- (2×2)-O_fcc/Ir(111) at θ_O = 0.25, Cl atom (in Cl3Si; bonded to Si; one of 2 alike) of reacted SiCl4 (split into Cl3Si (on Ir and O) and Cl (on Ir)), coverage 0.98 per nm²: r2SCAN on r2SCAN+rVV10 geometries (remark: other products may be lower) ground-state q_Bader(Cl) -0.73 e, Bader charge of Cl with the core hole (hole charge included) -0.01 e, adsorbate's uptake of Bader electrons in response to core ionisation (overstates the charge transfer) 0.41
- Ru(0001), with a quarter layer of O in hcp hollows (2×2), surface O atom (bonded to 2 Ru, and to Si of the adsorbate; 0.6 Å above the adsorbate-free surface's top heavy atom) beside reacted Si(nPr)Cl3 (split into C3H7ClSi (on O and Ru) and 2 × Cl (on Ru)), coverage 0.99 per nm²: r2SCAN+rVV10 (remark: other products may be lower) distance from O to its nearest bonded Ru neighbour 2.13 Å, longest O–Ru bond length 2.29 Å, d(O–Si_ads) 1.67 Å
- monoclinic hafnium dioxide, Ba_{Hf}, net spin 1 μB at charge +1 and 0 μB at charge 0: HISS (remark: this method missed its lab check) ε(+1/0) − E_v 1.21 eV, E_c − ε(+1/0) 5.37 eV
- bare W(110), etch step Cl2(g) → 2 Cl (each on 3 W) (Cl2 breaking its Cl-Cl bond), 1.13 nm² cell: RPBE//r2SCAN+rVV10 (remark: not checked against measurements) product energy with respect to the separated reactants -4.69 eV
- reaction Al(MeCp)(CH3)* → Al(CH3)* + (MeCp)* on Al/Sc-terminated Al3Sc(111): r2SCAN+rVV10//rev-vdW-DF2 (remark: the same calculation in rev-vdW-DF2 missed its lab check; the saddle has no imaginary mode on a rigid slab) forward activation barrier from the adsorbed reactant 0.07 eV
- amorphous SiO₂ with 4.1 OH/nm², reaction [C6H6N]* + MoO2Cl2 → Cl* + [C6H6N]MoO2Cl at a full inhibitor layer of aniline (bound by aniline + OH* → C6H6N* + H2O; 3.4 per nm²), less one molecule per cell,, 1.45 nm² cell: rev-vdW-DF2//r2SCAN+rVV10 (remark: not checked against measurements; one patch of a glass that a learned potential made; the slab has a lower form) transition-state energy relative to the separated reactants 0.90 eV, energy barrier with respect to the adsorbed state 1.48 eV, final-state energy with products adsorbed, relative to reactants at infinite separation 0.01 eV, reaction energy from the separated reactants to the separated products 0.69 eV
- IGZO in P2/m, Ag_{Ga}, Ga and Zn ordered in rows, charge 0: r2SCAN meta-GGA (remark: such values missed their lab check) initial-state ΔE_B(O 1s), defective minus perfect crystal, for a single atom 2.0 Å from the defect centre (lower signed value of 2 site types there) 0.72 eV, initial-state O 1s core-level binding energy shift relative to the pristine crystal for an atom 2.0 Å from the defect center (higher value of 2 inequivalent site types at that distance) 1.10 eV, O 1s BE(defective) − BE(pristine), initial state only, 2-atom mean for the lower-valued of 2 kinds of site at 2.2 Å from the defect centre -0.10 eV, initial-state O 1s core-level binding energy shift relative to the pristine crystal for an atom 2.2 Å from the defect center (higher value of 2 inequivalent site types at that distance) 0.02 eV, mean initial-state O 1s binding energy shift of 3 atoms at 4.0 Å from the defect centre, relative to the pristine crystal -0.15 eV, initial-state O 1s core-level shift ΔE_B with respect to the perfect crystal for the atom at 4.1 Å from the defect centre -0.12 eV
- bare TiO₂ anatase (101), etch step CF4(g) → CF3 (on 1 O) + F (on 1 Ti) (CF4 breaking its C-F bond), 1.16 nm² cell: rev-vdW-DF2//r2SCAN+rVV10 (remark: not checked against measurements) reaction barrier with respect to the adsorbed reactant 2.25 eV, transition-state energy relative to the separated reactants 2.06 eV, reverse activation barrier, E_a,rev 3.19 eV, overall barrier (largest rise from any state to a later one) 2.25 eV
- wurtzite-structure ZnO with 8.33% cation-site occupancy by aluminum and 4.17% charge-compensating metal-site vacancies, stress-free, one quasi-random Zn42Al4O48 cell: r2SCAN+rVV10 mean net Bader charge of Zn 1.29 e, mean net Bader charge of Al 2.56 e, mean net Bader charge of O -1.35 e
- gaseous SiMe3(NCO), name: (isocyanato)trimethylsilane: binary-encounter-Bethe (BEB) theory on Hartree-Fock orbitals with an ωB97M-V threshold (remark: not checked against measurements) total ionization cross section at an incident electron energy of 100 eV 15.2 Å², total ionization cross section at an incident electron energy of 200 eV 12.3 Å², total ionization cross section at an incident electron energy of 500 eV 7.26 Å², total ionization cross section at an incident electron energy of 1000 eV 4.42 Å²
- reaction AlOI(g) → AlI(g) + O(g): ωB97M-V//ωB97X-D3(BJ) (remark: not checked against measurements) BDE(0 K) 4.28 eV
- amorphous Si3N4 with 4.3 NH2 and 4.3 NH per nm², RuO4 adsorbed on a full inhibitor layer of butyltrihydroxysilane (bound by Si(nBu)(OH)3 + NH2* → SiC4H11O3* + NH3; 3.4 per nm²), 1.16 nm² cell, gas at 10 Pa: transition-state theory on rev-vdW-DF2//r2SCAN+rVV10 (remark: not checked against measurements; one patch of a glass that a learned potential made; the slab has a lower form; with estimated vibrations) log10 θ_mol,eq (fractional, non-reactive) at 250 °C -9.1
- interstitial H in a non-crystalline In-Ga-Zn mixed oxide (In:Ga:Zn = 3:2:1 by moles of metal), mean over O sites bonded to 3 In + 1 Ga: r2SCAN meta-GGA (remark: a learned potential made the glass; not checked against measurements) energy relative to the average O site, charge +1 0.17 eV
- SiH3Cl adsorbed on Si-terminated NiSi2(111) precovered with 3.3 (EtCp) per nm², 1.54 nm² cell: rev-vdW-DF2 (remark: this method missed its lab check on clean surfaces; the layer has a lower arrangement that the search missed; the search may have missed a lower arrangement of the layer) adsorption energy (negative values indicate binding) -0.33 eV
- Mo(110) (clean surface), reaction SiMe2(nOct)(NMe2) → C12H28NSi* + H* (by C-H scission; SiMe2(nOct)(NMe2) = (dimethylamino)dimethyl(octyl)silane), 1.54 nm² cell: rev-vdW-DF2//r2SCAN+rVV10 (remark: not checked against measurements) ΔE, separated reactants → adsorbed products, annealed surface -2.51 eV
- reaction Co(iPr-dad)* → Co* + iPr-dad* on Co/Si-terminated CoSi(100), iPr-dad: 1,4-diisopropyl-1,4-diazabutadiene: rev-vdW-DF2 (remark: this method missed its lab check; the barrier may be too low, as DFT didn't follow the whole path; a much lower path may exist) forward activation barrier from the adsorbed reactant 1.78 eV
- CoSi2, (223) surface, fluorite structure, unreconstructed, terrace ending in a whole Si-Co-Si layer, vicinal to (111), lowest-energy edge termination in PBEsol at midway chemical potentials, whose least coordinated atom is Si with 5 neighbours, with 1 more Si atom per period than the crystal and its terraces would have: LDA on rescaled PBEsol geometries (remark: not checked against measurements) E_vac − E_F 5.1 eV
- the gas-phase reaction Ge(NEtMe)2 → Ge(NEtMe) + NEtMe: a collision-limit estimate on PBE0-D3(BJ) (remark: not checked against measurements) common logarithm of an upper bound on the high-pressure-limit rate constant in s⁻¹ at 200 °C -9.3, common logarithm of an upper bound on the high-pressure-limit rate constant in s⁻¹ at 300 °C -4.0, common logarithm of an upper bound on the high-pressure-limit rate constant in s⁻¹ at 400 °C -0.4
- hydrolysis of the Si–C bond of SiF₃-CH₃ (a low-k organosilicate cluster model) in aqueous solution, 1 further explicit water, in pure water, associative path: DLPNO-CCSD(T)/CBS//B3LYP-D4 plus ωB97M-V/SMD solvation (remark: this method missed its lab check; a lower path may exist) Gibbs energy of activation at 25 °C taken as the largest increase from the reactants or any preceding minimum 197.7 kJ/mol, log10 of the Eyring rate constant per bond (s⁻¹) in pure water at 25 °C -21.8
- monoclinic ZrO2 in P21/c, C on O's site next to interstitial H, charge +3, at a 3-fold site of O, C1 symmetry, local vibrational mode: the 5th highest of 5, mainly a stretch of O-C: r2SCAN meta-GGA (remark: its lab check passed, but had no case like this) harm. freq. 869 cm^-1, harmonic frequency with the defect's H replaced by D 837 cm^-1, harmonic frequency with ¹³C substituted for ¹²C at the defect C atom 850 cm^-1, harmonic vibrational frequency with ¹⁸O substituted for ¹⁶O at an O site 1.46 Å from the defect C atom 856 cm^-1
- Si(GeH₃)(OH)₂-GeH₃ + CH3C(O)OOH reaction in water (Si-Ge bond oxidation, cluster model of SiGe), 3 further explicit waters, etchant at 1 mol/L, multistep oxidation: PBE0-D3(BJ)/SMD//B3LYP-D4 (remark: this method missed its lab check; ωB97M-V's barriers for Ge and SiGe are far above those from measured etch rates) Gibbs energy of activation at 25 °C taken as the largest increase from the reactants or any preceding minimum 67.8 kJ/mol, log10 k (Eyring, per bond, k in s⁻¹, 25 °C, 1 M etchant) 0.9
- bare NiAl(110), O atom (in C2H3O; bonded to C, and to Al of the surface; accepting an H bond from O) of reacted acetic acid (split into C2H3O (on Al and Ni) and OH (on Al and Ni)), coverage 1.08 per nm²: PBEsol ΔSCF on r2SCAN+rVV10 geometries (remark: not checked against measurements; other products may be lower) ΔE_B(O 1s) relative to C-bonded O in AcOH gas with the surface's pre-adsorption work function added -1.92 eV
- gas-phase dissociative electron attachment e⁻ + HfF3(NMe2) → HfF2(NMe2)⁻ + F: ωB97M-V//ωB97X-D3(BJ) (remark: not checked against measurements) thermochemical threshold E_th(0 K) 6.17 eV
- hydrogenated amorphous carbon (a-C:H) with 36% H (modelled as C96H54), one H2 molecule, at one cell's lowest site, centred 2.8 Å from the nearest atom of the undisturbed glass, closest contact H to H 2.56 Å: r2SCAN+rVV10 (remark: not checked against measurements; the glass is a bond-switching model) solution energy E_sol (gas-phase reference, negative = bound) -0.13 eV, change in zero-point energy on dissolution 0.04 eV
- h-BN on monolayer WSe2, W atom (bonded to 6 Se at 2.52 Å; 3.2 Å into the monolayer WSe2 from the interface) in a stack: HSE06 on HSE06+D3(BJ) geometries (remark: one small model of the interface) net charge on W from ground-state IAO population analysis 0.32 e
- free-standing (011) slab of monoclinic (P21/c) Hf₀.₅Zr₀.₅O₂ with 8 cation layers, Hf and Zr in alternate planes, with 1 × (O replaced by NH) on each face per 38 Å² cell: LDA on r2SCAN+rVV10 geometries (remark: not checked against measurements; sensitive to the arrangement of H) magnitude of the vacuum potential step across the slab 0.04 eV
- gas-phase reaction CH3C(O)OH + cyclo[OSiH2OSiH2] → CH3C(O)OSiH2OSiH2OH, second reactant: a molecular model of a siloxane ring of two Si; surface modeled: silica: PBE0-D3(BJ)//ωB97X-D3(BJ) (remark: not checked against measurements) Δ‡H at 298 K (singlet PES, referenced to separated reactants) -37.8 kJ/mol
- reaction SiF* → F* + Si* on Si-terminated hexagonal MoSi2(10-11): rev-vdW-DF2 F-Si separation at the saddle point for the dissociating bond 2.06 Å, ν‡ (magnitude of the imaginary frequency, fixed slab) 183 cm^-1, Bader charge on the adsorbate in the transition state (net) -0.58 e, ΔE_ZPE‡ for the forward reaction -0.03 eV
- aqueous-phase scission of the Si-O linkage by HF₂⁻ in the Si(CH₃)₃-OSiH₃ cluster representing an organosilicate low-κ dielectric, 3 further explicit waters, etchant at 1 mol/L, associative path: ωB97M-V/SMD//B3LYP-D4 (remark: this method missed its lab check) Gibbs energy of activation at 25 °C taken as the largest increase from the reactants or any preceding minimum 81.7 kJ/mol, log10 k (Eyring, per bond, k in s⁻¹, 25 °C, 1 M etchant) -1.5, base-10 logarithm of the second-order rate constant per bond in L/(mol·s) from the Eyring equation at 25 °C and infinite dilution -1.5
- polar orthorhombic (Pca21) HfO2 with Ca on 3.12% of the cation sites and compensating vacancies on 1.56% of the O sites, (001) film at +2% biaxial strain, one quasi-random Hf31CaO63 cell, uniform polarization reversal with oxygen crossing the cation planes, through Pbcm: r2SCAN+rVV10 (remark: not checked against measurements) ferroelectric switching barrier 167.5 meV per formula unit, energy of the switched state relative to the initial state, with the dopant sites unchanged 0.0 meV per formula unit, c-axis spontaneous polarization, half the polarization change on switching 69.2 μC/cm2
- an isolated pair of neutral Sc and Bi atoms, lowest electronic state found, head-on collision, by centre-of-mass energy: scalar-relativistic ωB97M-V (remark: not checked against measurements) r_min(E = 300 eV) 0.904 Å, r_min(E = 1000 eV) 0.652 Å, r_min(E = 3000 eV) 0.4612 Å
- the gas-phase dissociative ionization e⁻ + BCl2(acac) → BCl2 + acac⁺ (rearranged) + 2 e⁻, acac: acetylacetonato: r2SCAN-D4//ωB97X-D3(BJ) (remark: not checked against measurements) thermochemical threshold E_th(0 K) 13.91 eV